Computed values

With r²SCAN, we obtain for orthorhombic Ge$_2$ON$_2$ in Imm2, no. 44 an electron DOS mass m$_{de}$ of 0.34 mₑ, an effective conduction band density of states (300 K) of 4.9e+18 per cm³, a gap to the next-higher conduction band of 1.54 eV, a hole effective mass m$_h$* of 1.6 mₑ, a valence band DOS mass of 1.6 mₑ and an effective DOS N$_v$ (T = 300 K) of 5.3e+19 per cm³.
Calculations on trigonal Li$_2$GeF$_6$ in P321, no. 150 with r²SCAN yield an electron DOS mass m$_{de}$ of 0.82 mₑ, an effective conduction band density of states (300 K) of 1.9e+19 per cm³, a gap to the next-higher conduction band of 1.15 eV, a hole effective mass m$_h$* of 22 mₑ, a valence band DOS mass of 32 mₑ and an effective DOS N$_v$ (T = 300 K) of 4.6e+21 per cm³.
With r²SCAN+U+rVV10, we obtain for monoclinic Ga$_2$NiCl$_8$ in C2/c, no. 15 an electron DOS mass m$_{de}$ of 18 mₑ, an effective conduction band density of states (300 K) of 1.9e+21 per cm³, an energy difference from the first conduction band to the next with the same spin of 0.00 eV, a hole effective mass m$_h$* of 9.6 mₑ, a valence band DOS mass of 7.8 mₑ and an effective DOS N$_v$ (T = 300 K) of 5.4e+20 per cm³.
With r²SCAN+rVV10, we obtain for monoclinic OsHg$_2$Cl$_8$ in C2/m, no. 12 an electron DOS mass m$_{de}$ of 18 mₑ, an effective conduction band density of states (300 K) of 2e+21 per cm³, an energy difference from the first conduction band to the next with the same spin of 0.02 eV, a hole effective mass m$_h$* of 4.2 mₑ, a valence band DOS mass of 4.6 mₑ and an effective DOS N$_v$ (T = 300 K) of 2.4e+20 per cm³.
Calculations on orthorhombic WCs$_2$S$_4$ in Pnma, no. 62 with r²SCAN+rVV10 yield an electron DOS mass m$_{de}$ of 1.5 mₑ, an effective conduction band density of states (300 K) of 4.8e+19 per cm³, a gap to the next-higher conduction band of 0.03 eV, a hole effective mass m$_h$* of 2.6 mₑ, a valence band DOS mass of 4.0 mₑ and an effective DOS N$_v$ (T = 300 K) of 2e+20 per cm³.
With r²SCAN, we obtain for orthorhombic OsScH$_5$ in Cmcm, no. 63 an electron DOS mass m$_{de}$ of 2.9 mₑ, an effective conduction band density of states (300 K) of 1.2e+20 per cm³, a gap to the next-higher conduction band of 0.24 eV, a hole effective mass m$_h$* of 1.2 mₑ, a valence band DOS mass of 6.6 mₑ and an effective DOS N$_v$ (T = 300 K) of 4.3e+20 per cm³.
With r²SCAN, we obtain for Cu3In2GaSe6 in C2 an electron DOS mass m$_{de}$ of 0.044 mₑ, an effective conduction band density of states (300 K) of 2.3e+17 per cm³, a gap to the next-higher conduction band of 1.39 eV, a hole effective mass m$_h$* of 0.80 mₑ, a valence band DOS mass of 1.5 mₑ and an effective DOS N$_v$ (T = 300 K) of 4.4e+19 per cm³.
With r²SCAN, we obtain for Np3Se5 in Pnma an electron DOS mass m$_{de}$ of 8.6 mₑ, an effective conduction band density of states (300 K) of 6.3e+20 per cm³, an energy difference from the first conduction band to the next with the same spin of 0.00 eV, a separation between E$_c$↑ and E$_c$↓ of 0.77 eV, a hole effective mass m$_h$* of 1.9 mₑ and a valence band DOS mass of 2.0 mₑ.
With r²SCAN+rVV10, we obtain for triclinic C$_{14}$H$_{13}$Cl$_2$NO$_4$ in P$\bar{1}$, no. 2 an electron DOS mass m$_{de}$ of 8.2 mₑ, an effective conduction band density of states (300 K) of 5.9e+20 per cm³, a gap to the next-higher conduction band of 0.00 eV, a hole effective mass m$_h$* of 19 mₑ, a valence band DOS mass of 12 mₑ and an effective DOS N$_v$ (T = 300 K) of 1.1e+21 per cm³.
Calculations on monoclinic KRbSiSe$_3$ in C2/m, no. 12 with r²SCAN+rVV10 yield an electron DOS mass m$_{de}$ of 1.0 mₑ, an effective conduction band density of states (300 K) of 2.6e+19 per cm³, a gap to the next-higher conduction band of 0.89 eV, a hole effective mass m$_h$* of 1.8 mₑ, a valence band DOS mass of 1.7 mₑ and an effective DOS N$_v$ (T = 300 K) of 5.5e+19 per cm³.
With r²SCAN, we obtain for monoclinic IrCoZr$_2$As$_2$ in Pm, no. 6 an electron DOS mass m$_{de}$ of 2.6 mₑ, an effective conduction band density of states (300 K) of 1e+20 per cm³, a gap to the next-higher conduction band of 0.23 eV, a hole effective mass m$_h$* of 0.95 mₑ, a valence band DOS mass of 1.5 mₑ and an effective DOS N$_v$ (T = 300 K) of 4.8e+19 per cm³.
With r²SCAN, we obtain for triclinic Hf$_2$Na$_6$O$_7$ in P$\bar{1}$, no. 2 an electron DOS mass m$_{de}$ of 0.61 mₑ, an effective conduction band density of states (300 K) of 1.2e+19 per cm³, a gap to the next-higher conduction band of 2.37 eV, a hole effective mass m$_h$* of 7.3 mₑ, a valence band DOS mass of 15 mₑ and an effective DOS N$_v$ (T = 300 K) of 1.5e+21 per cm³.
With r²SCAN+U, we obtain for triclinic Co$_2$NiMgO$_6$ in P$\bar{1}$, no. 2 an electron DOS mass m$_{de}$ of 8.8 mₑ, an effective conduction band density of states (300 K) of 6.5e+20 per cm³, an energy difference from the first conduction band to the next with the same spin of 0.05 eV, a hole effective mass m$_h$* of 5.1 mₑ, a valence band DOS mass of 7.3 mₑ and an effective DOS N$_v$ (T = 300 K) of 5e+20 per cm³.
Calculations on triclinic WZn$_2$CuO$_6$ in P1, no. 1 with r²SCAN yield an electron DOS mass m$_{de}$ of 9.8 mₑ, an effective conduction band density of states (300 K) of 7.7e+20 per cm³, an energy difference from the first conduction band to the next with the same spin of 1.06 eV, a hole effective mass m$_h$* of 4.9 mₑ, a valence band DOS mass of 7.6 mₑ and an effective DOS N$_v$ (T = 300 K) of 5.3e+20 per cm³.
Calculations on C12H18Mn3N4O18 in P-1 with r²SCAN+U+rVV10 yield an electron DOS mass m$_{de}$ of 5.6 mₑ, an effective conduction band density of states (300 K) of 3.4e+20 per cm³, an energy difference from the first conduction band to the next with the same spin of 0.14 eV, a separation between E$_c$↑ and E$_c$↓ of 0.01 eV, a hole effective mass m$_h$* of 7.6 mₑ and a valence band DOS mass of 5.8 mₑ.
Calculations on monoclinic Ga$_2$MnF$_6$ in C2/c, no. 15 with r²SCAN+U yield an electron DOS mass m$_{de}$ of 1.4 mₑ, an effective conduction band density of states (300 K) of 4e+19 per cm³, an energy difference from the first conduction band to the next with the same spin of 0.00 eV, a hole effective mass m$_h$* of 19 mₑ, a valence band DOS mass of 20 mₑ and an effective DOS N$_v$ (T = 300 K) of 2.3e+21 per cm³.
With r²SCAN+U, we obtain for orthorhombic VCoMg$_{14}$O$_{16}$ in Pmmm, no. 47 an electron DOS mass m$_{de}$ of 11 mₑ, an effective conduction band density of states (300 K) of 8.8e+20 per cm³, an energy difference from the first conduction band to the next with the same spin of 1.00 eV, a valence band DOS mass of 17 mₑ, an effective DOS N$_v$ (T = 300 K) of 1.8e+21 per cm³ and a VB1–VB2 splitting in the spin channel of the VBM of 0.02 eV.
With r²SCAN, we obtain for YP3O9 in C2221 an electron DOS mass m$_{de}$ of 0.54 mₑ, an effective conduction band density of states (300 K) of 1e+19 per cm³, a gap to the next-higher conduction band of 0.42 eV, a hole effective mass m$_h$* of 3.4 mₑ, a valence band DOS mass of 8.1 mₑ and an effective DOS N$_v$ (T = 300 K) of 5.8e+20 per cm³.
Calculations on monoclinic PaCsOSe$_2$ in P2$_1$/m, no. 11 with r²SCAN+rVV10 yield an electron DOS mass m$_{de}$ of 23 mₑ, an effective conduction band density of states (300 K) of 2.7e+21 per cm³, a gap to the next-higher conduction band of 0.00 eV, a hole effective mass m$_h$* of 3.5 mₑ, a valence band DOS mass of 5.0 mₑ and an effective DOS N$_v$ (T = 300 K) of 2.8e+20 per cm³.
With r²SCAN+rVV10, we obtain for monoclinic RbFr$_4$P$_4$ in Cm, no. 8 an electron DOS mass m$_{de}$ of 1.3 mₑ, an effective conduction band density of states (300 K) of 3.5e+19 per cm³, an energy difference from the first conduction band to the next with the same spin of 0.48 eV, a hole effective mass m$_h$* of 1.6 mₑ, a valence band DOS mass of 3.5 mₑ and an effective DOS N$_v$ (T = 300 K) of 1.6e+20 per cm³.
With r²SCAN, we obtain for monoclinic Ca$_3$LiSi$_2$N$_5$ in C2/c, no. 15 an electron DOS mass m$_{de}$ of 1.7 mₑ, an effective conduction band density of states (300 K) of 5.5e+19 per cm³, a gap to the next-higher conduction band of 0.03 eV, a hole effective mass m$_h$* of 1.7 mₑ, a valence band DOS mass of 1.9 mₑ and an effective DOS N$_v$ (T = 300 K) of 6.6e+19 per cm³.
With r²SCAN+rVV10, we obtain for trigonal HfLiNaCl$_6$ in P$\bar{3}$1c, no. 163 an electron DOS mass m$_{de}$ of 14 mₑ, an effective conduction band density of states (300 K) of 1.4e+21 per cm³, a gap to the next-higher conduction band of 0.00 eV, a hole effective mass m$_h$* of 4.3 mₑ, a valence band DOS mass of 11 mₑ and an effective DOS N$_v$ (T = 300 K) of 9.3e+20 per cm³.
Calculations on Bi4MgTe7 in P-3m1 with r²SCAN+rVV10 yield an electron DOS mass m$_{de}$ of 0.29 mₑ, an effective conduction band density of states (300 K) of 3.9e+18 per cm³, a gap to the next-higher conduction band of 0.15 eV, a hole effective mass m$_h$* of 0.37 mₑ, a valence band DOS mass of 0.33 mₑ and an effective DOS N$_v$ (T = 300 K) of 4.8e+18 per cm³.
With r²SCAN+U+rVV10, we obtain for trigonal RhNiKBr$_6$ in P312, no. 149 an electron DOS mass m$_{de}$ of 7.1 mₑ, an effective conduction band density of states (300 K) of 4.7e+20 per cm³, an energy difference from the first conduction band to the next with the same spin of 0.06 eV, a separation between E$_c$↑ and E$_c$↓ of 0.03 eV, a hole effective mass m$_h$* of 7.5 mₑ and a valence band DOS mass of 9.8 mₑ.
Calculations on BaYZn3GaO7 in No. 186 with r²SCAN yield an electron DOS mass m$_{de}$ of 0.34 mₑ, an effective conduction band density of states (300 K) of 4.9e+18 per cm³, a gap to the next-higher conduction band of 1.70 eV, a hole effective mass m$_h$* of 2.9 mₑ, a valence band DOS mass of 9.1 mₑ and an effective DOS N$_v$ (T = 300 K) of 6.9e+20 per cm³.
Calculations on tetragonal AlCu$_2$BiSe$_4$ in I$\bar{4}$2m, no. 121 with r²SCAN+rVV10 yield an electron DOS mass m$_{de}$ of 0.77 mₑ, an effective conduction band density of states (300 K) of 1.7e+19 per cm³, a gap to the next-higher conduction band of 0.82 eV, a hole effective mass m$_h$* of 0.72 mₑ, a valence band DOS mass of 2.1 mₑ and an effective DOS N$_v$ (T = 300 K) of 7.4e+19 per cm³.
With r²SCAN, we obtain for CsAgTeF6 in P1 an electron DOS mass m$_{de}$ of 1.6 mₑ, an effective conduction band density of states (300 K) of 5.1e+19 per cm³, a gap to the next-higher conduction band of 1.19 eV, a hole effective mass m$_h$* of 13 mₑ, a valence band DOS mass of 15 mₑ and an effective DOS N$_v$ (T = 300 K) of 1.5e+21 per cm³.
With r²SCAN+U, we obtain for Na3Mn3GeO8 in C2/m an electron DOS mass m$_{de}$ of 2.5 mₑ, an effective conduction band density of states (300 K) of 1e+20 per cm³, an energy difference from the first conduction band to the next with the same spin of 0.16 eV, a separation between E$_c$↑ and E$_c$↓ of 0.05 eV, a hole effective mass m$_h$* of 3.9 mₑ and a valence band DOS mass of 5.6 mₑ.
Calculations on trigonal Pu$_2$InK$_3$O$_9$ in P$\bar{3}$m1, no. 164 with r²SCAN yield an electron DOS mass m$_{de}$ of 8.7 mₑ, an effective conduction band density of states (300 K) of 6.4e+20 per cm³, an energy difference from the first conduction band to the next with the same spin of 0.01 eV, a separation between E$_c$↑ and E$_c$↓ of 0.08 eV, a hole effective mass m$_h$* of 12 mₑ and a valence band DOS mass of 9.6 mₑ.
Calculations on Na3CoGa3O8 in R-3m with r²SCAN+U yield an electron DOS mass m$_{de}$ of 1.6 mₑ, an effective conduction band density of states (300 K) of 5e+19 per cm³, an energy difference from the first conduction band to the next with the same spin of 0.63 eV, a separation between E$_c$↑ and E$_c$↓ of 0.27 eV, a hole effective mass m$_h$* of 2.5 mₑ and a valence band DOS mass of 5.4 mₑ.
With r²SCAN, we obtain for monoclinic HfCdGeO$_5$ in C2/c, no. 15 an electron DOS mass m$_{de}$ of 0.38 mₑ, an effective conduction band density of states (300 K) of 6e+18 per cm³, a gap to the next-higher conduction band of 2.15 eV, a hole effective mass m$_h$* of 4.2 mₑ, a valence band DOS mass of 10 mₑ and an effective DOS N$_v$ (T = 300 K) of 8.2e+20 per cm³.
Calculations on CaVSeO6 in P-31c, no. 163 with r²SCAN yield an electron DOS mass m$_{de}$ of 7.6 mₑ, an effective conduction band density of states (300 K) of 5.3e+20 per cm³, an energy difference from the first conduction band to the next with the same spin of 0.00 eV, a hole effective mass m$_h$* of 6.4 mₑ, a valence band DOS mass of 9.2 mₑ and an effective DOS N$_v$ (T = 300 K) of 7e+20 per cm³.